DFT results

Calculations on In<sub>2</sub>Ir<sub>2</sub>B (space group Immm) with HSE06 yield a cell volume per atom of 15.8 Å³ per atom.
Calculations on NiBa<sub>2</sub>Si<sub>3</sub> (space group Pmm2) with HSE06 yield an electronic DOS in a window of about ±0.2 eV centered on the Fermi energy of 0.343 states/eV per atom, a G<sub>VRH</sub> of 39.35 GPa, a polycrystalline Young's modulus (Hill) of 97.44 GPa, a Voigt-Reuss-Hill Poisson ratio ν<sub>VRH</sub> of 0.238, a longitudinal wave speed c<sub>L</sub> in a polycrystal of 4.920 km/s and an aggregate shear-wave velocity V<sub>S</sub> of 2.884 km/s.
Calculations on GaMn<sub>2</sub>Re (space group Fm-3m) with MACE-MPA-0 (machine-learned potential) yield a cell volume per atom of 13.1 Å³ per atom.
Calculations on MgCdO2 (space group R3m) with DSH yield a calculated lowest direct band-gap energy E<sub>dir</sub> of 2.951 eV.
With PET-OMAD-S+D3(BJ) (machine-learned potential), we obtain for GeS2 (space group Ibam) (on the lattice of SiS2) (remark: without LO-TO splitting) an ω<sub>max</sub>(Γ) of 460 cm^-1.
Calculations on TiTaAl2 (space group P2/m) with PET-MAD-S 1.6 (machine-learned potential) yield a formation enthalpy of -0.21 eV per atom.
Calculations on LaYO2BrI (space group Imm2) with vdW-DF-cx yield a frequency of the highest optical mode at Γ in the computed cell of 564.5 cm^-1.
With r2SCAN, we obtain for Mg6ZrSn (space group Amm2) a formation enthalpy of -0.05 eV per atom.
Calculations on PbLa<sub>2</sub>CdO<sub>6</sub> (space group R3) with PBEsol yield a wavenumber of the lowest-lying optical phonon at the Brillouin zone centre (negative if imaginary) of 105.3 cm^-1, a direction-averaged optical dielectric constant of 5.559, a directionally averaged long-wavelength refractive index of 2.358 and an optical anisotropy Δn (n<sub>e</sub> − n<sub>o</sub>) of -0.082.
With PBEsol, we obtain for Ti<sub>2</sub>Te (space group P6<sub>3</sub>/mmc) a formation enthalpy of -0.34 eV per atom.
Calculations on Mg5O2Te3 (space group I-4m2) with PBEsol yield a B<sub>0</sub> of 57 GPa.
With LDA, we obtain for ScSrBaAsO<sub>6</sub> (space group F-43m) a formation enthalpy of -2.98 eV per atom.